Calculated properties

[HSE06] In8P7As in Pmmm, Sn substituting for In (site 1 of 4), substituted fraction x = 1/16: substitution energy = 0.02 eV
[MS-PBEl] La2BiTe in R-3m, P substituting for Te, 1 in 7 (remark: doubtful: it includes the strain energy of another functional's geometry): substitution energy = 0.11 eV
[r²SCAN] palladium silicide in Fm-3m, Ga substituting for Si, substituted fraction x = 1/8: substitution energy = 0.03 eV
[r²SCAN] Co3Cr in P4/mmm, Zn substituting for Co (next to 8 Co and 4 Cr), substituted fraction x = 1/24 (remark: doubtful): substitution energy = -0.45 eV
[LDA] Zn2Cd2S3Se in R3m, Sb substituting for Cd (site 1 of 2), substituted fraction x = 1/8 (remark: doubtful: it includes the strain energy of another functional's geometry): substitution energy = 2.78 eV
[PBEsol] RbAg2PS2Se2 in C2, Hg substituting for Ag, 1 in 8 (remark: doubtful): substitution energy = 0.59 eV
[WC] cubic antiperovskite Ca3GeO, Se substituting for O, substituted fraction x = 1/8 (remark: doubtful: it includes the strain energy of another functional's geometry): substitution energy = 5.11 eV
[LDA] sulfur trioxide in P21/c, Nb substituting for S, substituted fraction x = 1/8 (remark: doubtful: it includes the strain energy of another functional's geometry): substitution energy = -2.37 eV